DFT results

1. amorphous Si₃N₄ film surface with NH₂ and NH site densities of 4.3 and 4.3 nm⁻², respectively, reaction [C5H9O2]* + Mo(CO)6 → [C5H9O2]Mo(CO)5* + CO at a full inhibitor layer of pivalic acid (bound by tBuCOOH + NH2* → C5H9O2* + NH3; 3.4 per nm²), surface cell area 1.16 nm², p = 10 Pa: transition-state theory on ωB97M-V//r²SCAN+rVV10 (remark: not checked against measurements; from a constrained structure, not a true saddle; its edge-sharing tetrahedra may be unusually reactive; one patch of a glass that a learned potential made; the slab has a lower form; with estimated vibrations) Arrhenius activation energy referenced to the adsorbed state at 250 °C 1.54 eV, log10 of the first-order rate constant for reaction of the adsorbed species, in s⁻¹, at 250 °C -2.6, common logarithm of the rate coefficient for the reverse process (per second) at 250 °C 12.4, log10 of the reactive sticking coefficient at 250 °C -16.1
2. amorphous SiO₂ with 4.1 OH/nm², reaction O-H* + AsH3 → O-AsH2* + H2, surface cell area 1.45 nm², p = 10 Pa: transition-state theory on r²SCAN+rVV10 (remark: this method missed its lab check on sticking probabilities; one patch of a glass that a learned potential made; the slab has a lower form; with estimated vibrations) Arrhenius activation energy referenced to the adsorbed state at 250 °C 2.70 eV, log10 of the frequency factor for reaction of the adsorbed molecule in s⁻¹ at 250 °C 12.0, log10 of the first-order rate constant for reaction of the adsorbed species, in s⁻¹, at 250 °C -14.0, common logarithm of the rate coefficient for the reverse process (per second) at 250 °C -6.0, log10 of the reactive sticking coefficient at 250 °C -25.7
3. clean W(110), reaction Ru(EtCp)2 → C14H17Ru* + H* (by C-H scission; Ru(EtCp)2 = bis(ethylcyclopentadienyl)ruthenium) at a full inhibitor layer of acetic acid (bound by AcOH → C2H3O2* + ½ H2; 7.4 per nm²), less one molecule per cell,, surface cell area 1.48 nm², p = 10 Pa: transition-state theory on r²SCAN+rVV10 (remark: not checked against measurements; with estimated vibrations) Arrhenius activation energy referenced to the adsorbed state at 250 °C 1.36 eV, log10 of the frequency factor for reaction of the adsorbed molecule in s⁻¹ at 250 °C 12.6, log10 of the first-order rate constant for reaction of the adsorbed species, in s⁻¹, at 250 °C -0.5, common logarithm of the rate coefficient for the reverse process (per second) at 250 °C 9.5, log10 of the reactive sticking coefficient at 250 °C -15.4
4. clean Ru(0001), reaction Hf(NEtMe)4 → C12H31HfN4* + H* (by C-H scission; Hf(NEtMe)4 = tetrakis(ethylmethylamido)hafnium) at a full inhibitor layer of acetic acid (bound by AcOH → C2H3O2* + ½ H2; 7.6 per nm²), surface cell area 1.57 nm², p = 10 Pa: transition-state theory on r²SCAN+rVV10 (remark: not checked against measurements; from a constrained structure, not a true saddle; the inhibitors move aside, over an unknown barrier; with estimated vibrations) Arrhenius activation energy referenced to the adsorbed state at 250 °C 3.44 eV, log10 of the frequency factor for reaction of the adsorbed molecule in s⁻¹ at 250 °C 9.7, log10 of the first-order rate constant for reaction of the adsorbed species, in s⁻¹, at 250 °C -23.4, log10 of the reactive sticking coefficient at 250 °C -38.0
5. amorphous Al2O3 with 7.2 OH per nm², reaction C3H7Cl2Si* + H2 → C3H8Cl2Si + H* at a full inhibitor layer of trichloro(propyl)silane (bound by Si(nPr)Cl3 + H* → SiC3H7Cl2* + HCl; 2.7 per nm²), 1.11 nm² cell, gas at 10 Pa: transition-state theory on rev-vdW-DF2//r²SCAN+rVV10 (remark: r2SCAN+rVV10 missed its lab check on layers' densities and losses; a higher saddle may lie on the way; one patch of a glass that a learned potential made; other bonds change too; the slab has a lower form) Arrhenius activation energy referenced to the adsorbed state at 250 °C 2.08 eV, log10 of the first-order rate constant for reaction of the adsorbed species, in s⁻¹, at 250 °C -9.9, common logarithm of the rate coefficient for the reverse process (per second) at 250 °C 6.2, log10 of the reactive sticking coefficient at 250 °C -22.3
6. TiN(100) (clean surface), reaction thiophene → C4H3S* + H* (by C-H scission, on the surface's metal atoms), surface cell area 1.16 nm², p = 10 Pa: transition-state theory on rev-vdW-DF2//r²SCAN+rVV10 (remark: this method missed its lab check on sticking probabilities) Arrhenius activation energy referenced to the adsorbed state at 250 °C 1.59 eV, log10 of the first-order rate constant for reaction of the adsorbed species, in s⁻¹, at 250 °C -0.6, common logarithm of the rate coefficient for the reverse process (per second) at 250 °C 6.2, log10 of the reactive sticking coefficient at 250 °C -10.5
7. amorphous HfO2 with 6.7 OH per nm², reaction C3H9OSi* + H2O → C3H10OSi + OH* at a full inhibitor layer of methoxytrimethylsilane (bound by SiMe3(OMe) + H* → SiC3H9* + CH4O; 2.5 per nm²), 1.19 nm² cell, gas at 10 Pa: transition-state theory on r²SCAN+rVV10 (remark: this method missed its lab check on layers' densities and losses; one patch of a glass that a learned potential made) Arrhenius activation energy referenced to the adsorbed state at 250 °C 0.97 eV, log10 of the frequency factor for reaction of the adsorbed molecule in s⁻¹ at 250 °C 12.4, log10 of the first-order rate constant for reaction of the adsorbed species, in s⁻¹, at 250 °C 3.0, common logarithm of the rate coefficient for the reverse process (per second) at 250 °C 9.5, Ea for desorption of the gaseous product (Arrhenius, 250 °C) 0.55 eV, log10 of the frequency factor for desorption of the gaseous product in s⁻¹ at 250 °C 17.1